the oxidation of the Si-Si bond in the silicon cluster model SiH₂F-SiH₃ by H₂O₂ in aqueous solution (3 further explicit waters, etchant at 1 mol/L, multistep oxidation) was studied in r²SCAN-D4/SMD//B3LYP-D4 (remark: this method missed its lab check; the change with temperature is unreliable), where its log10 of the Eyring rate per bond in s⁻¹ (80 °C, 1 mol/L of etchant) equals 5.7. The reaction OH* + BuCCH → C6H9* + H2O (BuCCH = 1-hexyne) on amorphous HfO2 with 6.7 OH per nm² (1.19 nm² cell) was studied in r²SCAN+rVV10 (remark: not checked against measurements; one patch of a glass that a learned potential made), where its reaction energy (from the separated reactants to the adsorbed products) equals -0.33 eV, its reaction energy (from the separated reactants to the separated products) equals 0.62 eV and its desorption energy of the gaseous product equals 0.95 eV. Within PBE0-D3(BJ)//ωB97X-D3(BJ), gaseous FCN (name: cyanogen fluoride) (remark: this method's mean absolute error is over its lab check's limit) is found to have an adiabatic electron affinity of 0.37 eV. Within DFT-r2SCAN, B33 ZrAl (remark: not checked against measurements) is found to have a product ρλ of resistivity and mean free path (constant mean free path, along a) of 7.31 ×10⁻¹⁶ Ω m², a product ρλ of resistivity and mean free path (constant mean free path, along b) of 22.2 ×10⁻¹⁶ Ω m², a product ρλ of resistivity and mean free path (constant mean free path, along c) of 20.9 ×10⁻¹⁶ Ω m² and a product ρλ of resistivity and mean free path (constant mean free path, averaged over directions) of 13.1 ×10⁻¹⁶ Ω m². Within scalar-relativistic LDA, an isolated Na⁰–Sr⁰ atom pair (lowest electronic state found, relative to the separate atoms) (remark: not checked against measurements) is found to have an interaction energy (0.2 Å apart) of 7981.9 eV, an interaction energy (0.25 Å apart) of 5001.6 eV, an interaction energy (0.3 Å apart) of 3270.0 eV, an interaction energy (0.35 Å apart) of 2227.4 eV, an interaction energy (0.4 Å apart) of 1579.5 eV and an interaction energy (0.45 Å apart) of 1160.8 eV. Vanadium (V, which isn't a vacancy) on In's site in bixbyite In2O3 (space group Ia-3) (charge +2, on the In site with 6 O at 2.13 to 2.23 Å) was studied in DFT-r2SCAN (remark: such values missed their lab check, which had only other elements), where its initial-state In 3d binding-energy shift from the perfect crystal (mean over 2 atoms 3.4 Å from the defect's centre, the lower in value of 2 sorts there) equals 0.67 eV, its initial-state In 3d binding-energy shift from the perfect crystal (mean over 2 atoms 3.4 Å from the defect's centre, the higher in value of 2 sorts there) equals 0.81 eV, its initial-state In 3d binding-energy shift from the perfect crystal (mean over 2 atoms 3.5 Å from the defect's centre) equals 0.71 eV, its initial-state In 3d binding-energy shift from the perfect crystal (one atom 3.8 Å from the defect's centre, the lower in value of 2 sorts there) equals 0.69 eV and its initial-state In 3d binding-energy shift from the perfect crystal (mean over 4 atoms 3.8 Å from the defect's centre, the higher in value of 2 sorts there) equals 0.79 eV. Within HSE06 (partly with r²SCAN force constants) + T-matrix and Boltzmann transport, Cr on C's site in C (space group Fd-3m) (neutral, 2 unpaired electrons) (remark: the same calculation in r2SCAN missed its lab check; leaves out scattering by the defect's spin or reorientation; rough, as it's largely extrapolated to long waves; from a small supercell, whose images affect the defect strongly) is found to have a lattice thermal conductivity at 300 K (1e21 defects/cm³) of 193 W/(m K). A substitutional Ir impurity at the In site (Ir_{In}) in zinc-blende InP (net spin 1 μB at charge +1 and 2 μB at charge 0) was studied in DD-r²SCAN + one-dimensional multiphonon theory with HSE06 coupling (remark: the spin is unsure; from an extrapolated curve; other routes probably dominate; such values missed their lab check badly, and real capture can be far faster), where its direct multiphonon capture cross-section at 300 K (hole capture at charge 0) equals 1.6e-20 cm². Within B3LYP-D4/C-PCM, the aqueous cleavage of the Si-O bond of Si(C2H5)(OH)2-OSiH3 (a cluster model of a low-k film or a silane's monolayer) by F⁻ (3 further explicit waters, etchant at 1 mol/L, associative path) (remark: this method missed its lab check) is found to have a Gibbs energy rise at 25 °C (between the two points that set ωB97M-V's barrier) of 83.5 kJ/mol. Within rev-vdW-DF2, the reaction 3 Rh(C2H4)2Cp(g) + 8 SiH3Cl(g) → Rh3Si4(s) + 3 CpH(g) + 4 SiCl2(g) + 6 C2H4(g) + 21/2 H2(g) (remark: this method missed its lab check, putting depositions too far uphill) is found to have an electronic reaction energy of 0.54 eV, a reaction free energy with each gas at 1 bar (200 °C) of -7.99 eV, a reaction free energy with each gas at 1 bar (300 °C) of -9.62 eV and a reaction free energy with each gas at 1 bar (400 °C) of -11.25 eV. An O atom (bonded to 2 In and 2 Zn; 3.11 Å from the defect) at an O vacancy (charge +2; the missing O was bonded to 4 Zn; nearest metals Zn at 1.9 Å, Zn at 2.3 Å, Zn at 2.3 Å, Zn at 2.6 Å and Zn at 3.1 Å) in a-In-Zn-O (cation ratio In:Zn = 1:5) was studied in DFT-r2SCAN (remark: not checked against measurements; a learned potential made the glass; without the cell's charged background, about 0.2 eV higher per unit of positive charge; with the core hole its sign may differ), where its initial-state O 1s binding-energy shift (relative to its element's mean in the defect-free film) equals -0.01 eV and its initial-state O 1s binding-energy shift (relative to the same atom without the defect) equals 0.11 eV. an isolated He⁰–V⁰ atom pair (lowest electronic state found, relative to the separate atoms) was studied in scalar-relativistic CCSD(T) (remark: not checked against measurements), where its interaction energy (0.7 Å apart) equals 47.74 eV, its interaction energy (0.8 Å apart) equals 30.88 eV, its interaction energy (0.9 Å apart) equals 19.96 eV, its interaction energy (1 Å apart) equals 12.77 eV, its interaction energy (1.1 Å apart) equals 8.084 eV and its interaction energy (1.2 Å apart) equals 5.104 eV. Within r²SCAN-D4//ωB97X-D3(BJ), the reactant complex of the gas-phase ligand exchange CoCp2 + AlH3 → CoHCp + AlH2Cp (doublet) (remark: not checked against measurements) is found to have an enthalpy at 298 K relative to the separated reactants of -23.4 kJ/mol. Within CCSD(T)//ωB97X-D3(BJ), electron ionization of gaseous BH₂(CO) with neutral loss of BH₂ to leave CO⁺ and 2 free electrons (remark: not checked against measurements) is found to have a thermochemical threshold energy at 0 K of 16.09 eV. Within LAK on r²SCAN geometries, a Ga atom (bonded to 5 O; 3.53 Å from the defect) at an O vacancy holding one H (charge -1; as H on metal; the missing O was bonded to 2 Ga and 1 Zn; nearest metals In at 2.0 Å, In at 2.1 Å, In at 2.4 Å, Ga at 2.8 Å and Ga at 3.5 Å) in amorphous InGaZnO₄ (remark: such values missed their lab check; a learned potential made the glass; it may ionize in a larger cell; metals trap two of the electrons, and in HSE06 such forms are almost never as stable as charge +1) is found to have a quadrupole coupling C_Q of ⁷¹Ga of 30.1 MHz. the gas-phase reaction Ru(iPr-fmd)3 → Ru(iPr-fmd)2 + iPr-fmd (iPr-fmd: N,N'-diisopropylformamidinato) was studied in PBE0-D3(BJ) (remark: not checked against measurements), where its bond dissociation enthalpy at 298 K equals 271.2 kJ/mol and its reaction entropy at 298 K and 1 bar equals 245 J/(mol K). Within DFT-r2SCAN, one In interstitial in porous carbon-doped oxide (SiCOH) with a methyl-to-Si ratio of 2/3 (charge +1, Fermi level at mid-gap, mean over cells' lowest sites) (remark: not checked against measurements; the glass is a bond-switching model) is found to have a solution energy (against bulk In) of 0.97 eV and a solution energy (against a free In atom) of -1.42 eV. the elementary step CH₃NH₂* + * → CH₃* + NH₂* on Ru(101̄5) was studied in harmonic transition-state theory on RPBE//rev-vdW-DF2, where its log10 of the forward rate constant in s⁻¹ (200 °C) equals -5.7, its log10 of the forward rate constant in s⁻¹ (300 °C) equals -2.4, its log10 of the forward rate constant in s⁻¹ (400 °C) equals -0.1, its log10 of the backward rate constant in s⁻¹ (300 °C, per site at unit coverages) equals -11.1 and its log10 of the reaction probability per collision from the gas (300 °C) equals -11.7. Al(CH₃CH(CH₂)CH₃)3F* → Al(CH₃CH(CH₂)CH₃)2F* + CH₃CH(CH₂)CH₃* on the Al/Ir-terminated IrAl(110) surface was studied in harmonic transition-state theory on RPBE//rev-vdW-DF2 (remark: a bond is so stretched that an adsorbate may be little more than its pieces; the barrier may be far too high, as the path may not begin at the reactant's lowest pose; the path may not begin at the reactant's pose), where its log10 of the forward rate constant in s⁻¹ (200 °C) equals 5.8, its log10 of the forward rate constant in s⁻¹ (300 °C) equals 7.2, its log10 of the forward rate constant in s⁻¹ (400 °C) equals 8.1 and its log10 of the backward rate constant in s⁻¹ (300 °C, per site at unit coverages) equals -2.7. the reaction SiF2* → SiF* + F* on Ir(211) was studied in optB88-vdW//rev-vdW-DF2 (remark: the same calculation in rev-vdW-DF2 missed its lab check), where its activation barrier from the adsorbed reactant equals 0.94 eV and its energy of the transition state relative to the gas-phase reactant equals -2.38 eV. Within DFT-PBEsol, the band of the Si-H stretch of SiH bonded to three Si (5 modes per cell) at the reacting site before the step Si-H* + MoO2Cl2 → Si-MoO2Cl* + HCl on Si(110), with one H on each top Si atom (1.3 nm² cell) (remark: not checked against measurements) is found to have an infrared intensity (per cell, field normal to the surface) of 39 km/mol. Within r²SCAN-D4//ωB97X-D3(BJ), the gas-phase electron-impact dissociative ionization GeClI + e⁻ → Cl⁺ + GeI + 2e⁻ (remark: not checked against measurements) is found to have a thermochemical threshold energy at 0 K of 17.01 eV. gaseous GeH2(OMe)2 (name: dimethoxygermane) was studied in r²SCAN-D4//ωB97X-D3(BJ) (remark: not checked against measurements), where its vertical ionization energy equals 9.57 eV and its adiabatic ionization energy equals 9.27 eV. Within DFT-r2SCAN, a missing Ga atom neighboring a substitutional B impurity at the Ga site (v_{Ga}–B_{Ga}) in wurtzite GaN (space group P6₃mc, hexagonal) (charge -3, atom: N with 1 B at 1.50 Å and 2 Ga at 1.90 Å, 1.5 Å from the defect) is found to have a Bader charge of N (ground state) of -1.80 e and a change in the Bader charge of N (from the perfect crystal) of -0.19 e.